First-principles data

formula  symmetry  system  functional  remark  result
Pd$_2$AuF$_{11}$  Ibam, #72  -  r2SCAN+rVV10  -  electrons per atom (filled shells, Pd 4d) 7.5; band centre from the valence band top (filled shells, Pd 4d) -3.52 eV; electrons per atom (filled shells, Au 5d) 8.7; band centre from the valence band top (filled shells, Au 5d) -3.58 eV; electrons per atom (filled shells, F 2p) 5.5; band centre from the valence band top (filled shells, F 2p) -3.07 eV
LuCo$_2$Ge$_2$  I4/mmm, #139  -  r2SCAN  -  mean interband ε2 from 800 to 2500 nm 34
AgAu3Al2  C2/m  -  r2SCAN  -  mean Bader basin volume (Ag) 16.7 Å³; mean Bader basin volume (Au) 23.6 Å³; mean Bader basin volume (Al) 7.5 Å³
Zr$_2$Ti$_2$BiSb  I4mm, #107  -  r2SCAN  -  states at Fermi level with spin-orbit coupling 0.44 per eV per atom
CsSrScF6  Imma  -  r2SCAN  -  distance to the next valence band 0.01 eV
Cu$_3$SiSeS$_3$  Cm, #8  -  r2SCAN  -  bulk modulus 86 GPa
C$_6$H$_5$ClN$_2$O  P2$_1$/c, #14  -  HSE06  -  calculated least direct gap 4.93 eV; calculated band gap with spin-orbit coupling 4.86 eV
NdPd3S4  Pm-3n  -  HSE06  4f levels left out  calculated band gap 0.00 eV
BaCu$_3$In$_3$  Pmmn, #59  -  r2SCAN  -  calculated band gap 0.00 eV
CaAgTi(PO$_4$)$_3$  R3c, #161  -  r2SCAN  -  elastic constant (C11) 168 GPa; elastic constant (C12) 75.0 GPa; elastic constant (C13) 89.8 GPa; elastic constant (C33) 162 GPa; elastic constant (C44) 51.3 GPa; elastic constant (C14) -0.7 GPa
Ba7Ag2Au2  Imm2  -  r2SCAN  -  energy of formation -0.37 eV per atom
ordered Cs$_{0.5}$Rb$_{0.375}$Na$_{0.125}$F  R-3m, #166  -  r2SCAN + spin-orbit coupling  -  valence spin splitting 0.00 meV; valence spin splitting coefficient α 0.00 eV Å; conduction spin splitting 0.00 meV; conduction spin splitting coefficient α 0.00 eV Å
NbNiRuPt  Pmmm, #47  -  r2SCAN  metallic, and in good metals electrons carry most of the heat  bulk over shear modulus 1.93; longitudinal sound speed 5.79 km/s; transverse sound speed 3.20 km/s; mean sound speed 3.57 km/s; Debye temperature 440 K; minimum lattice thermal conductivity 1.2 W/(m K)
BaMg$_3$Zn  P6$_3$/mmc, #194  -  r2SCAN  -  interband ε2 (3 eV) 8.3; interband ε2 (5 eV) 3.0
V$_5$W$_7$  C2/m, #12  -  r2SCAN  -  absorption of a small sphere in water (400 to 700 nm) 11 μm²/μm³; absorption of a small sphere in water (700 to 1350 nm) 4.4 μm²/μm³
LuPaO4  P4/mmm  -  r2SCAN  -  mean Bader basin volume (Lu) 11.4 Å³; mean Bader basin volume (Pa) 14.8 Å³; mean Bader basin volume (O) 12.3 Å³
Sc$_3$Pd$_2$Zn$_3$  P-62m, #189  -  r2SCAN  -  colour CIELAB (L*) 80; colour CIELAB (a*) -1; colour CIELAB (b*) 5; colour CIELAB (C*) 6
Mg$_3$HfZr  P6$_3$mc, #186  -  r2SCAN  -  quadrupole coupling size (Zr) 3.41 MHz; highest NQR line (Zr) 1.02 MHz
Hf$_2$Rh$_5$AlB$_2$  P4/mbm, #127  -  r2SCAN  -  permittivity at 633 nm (ε1) 5.0; permittivity at 633 nm (ε2) 19
MgNbRu$_2$  P4/mmm, #123  -  r2SCAN  -  field gradient Vzz (Mg) 0.05 ×10²¹ V/m²; field gradient's asymmetry (Mg) 0.00; quadrupole coupling size (Mg) 0.245 MHz; highest NQR line (Mg) 0.073 MHz; field gradient Vzz (Nb) 2.42 ×10²¹ V/m²; field gradient's asymmetry (Nb) 0.00
ordered PdIn$_{0.5}$Al$_{0.5}$  P2$_1$, #4  -  r2SCAN  -  colour CIELAB (L*) 79; colour CIELAB (a*) 1; colour CIELAB (b*) 0.00; colour CIELAB (C*) 1
Sc2CBi  R-3m  -  r2SCAN  -  interband ε2 (3 eV) 11; interband ε2 (5 eV) 8.4
Sr$_2$Co(PO$_4$)$_2$  P2$_1$/c, #14  -  r2SCAN+U  -  energy of formation -2.85 eV per atom
Ca$_2$MoF$_8$  C2/m, #12  -  r2SCAN+U  -  mean Bader charge (Ca) 1.70 e; mean Bader charge (Mo) 2.65 e; mean Bader charge (F) -0.76 e
ScHfZn$_4$  F-43m, #216  -  r2SCAN  -  field gradient Vzz (Sc) 0.00 ×10²¹ V/m²; field gradient Vzz (Hf) 0.00 ×10²¹ V/m²; field gradient Vzz (Zn) 3.41 ×10²¹ V/m²; field gradient's asymmetry (Zn) 0.00; quadrupole coupling size (Zn) 10.1 MHz; highest NQR line (Zn) 3.02 MHz
LuNiGa$_4$  Cmcm, #63  -  r2SCAN  -  plasma frequency 4.88 eV; rms Fermi velocity 7.19 ×10⁵ m/s; resistivity times mean free path 16.0 ×10⁻¹⁶ Ω m²; lowest plasma frequency 3.62 eV; highest plasma frequency 5.80 eV; resistivity times mean free path along best axis 12.0 ×10⁻¹⁶ Ω m²
Sb2SeSI2  Pm  -  HSE06  -  calculated least direct gap 1.78 eV; calculated band gap with spin-orbit coupling 1.59 eV; calculated least direct gap with spin-orbit coupling 1.63 eV
FeRh$_2$Pd  P4/mmm, #123  -  r2SCAN  -  plasma frequency 3.44 eV; rms Fermi velocity 2.30 ×10⁵ m/s; resistivity times mean free path 11.2 ×10⁻¹⁶ Ω m²; lowest plasma frequency 3.04 eV; highest plasma frequency 3.62 eV; resistivity times mean free path along best axis 10.3 ×10⁻¹⁶ Ω m²
CrIrSe4  P21/c  193Ir Mössbauer spectrum  r2SCAN  -  isomer shift against Ir metal (Ir) -1.00 mm/s
CuSeS  Pmn21  -  r2SCAN  -  reflectance (450 nm) 31 %; reflectance (550 nm) 21 %; reflectance (633 nm) 20 %; reflectance (650 nm) 24 %
LuSeI  Pmmn, #59  -  r2SCAN+rVV10  -  hole density of states mass 0.81 m_e; effective density of valence states at 300 K 1.8e+19 per cm³; distance to the next valence band 0.04 eV
Sr$_2$Rh$_3$Sb  P6$_3$/mmc, #194  -  r2SCAN  -  reflectance (450 nm) 47 %; reflectance (550 nm) 56 %; reflectance (633 nm) 51 %; reflectance (650 nm) 52 %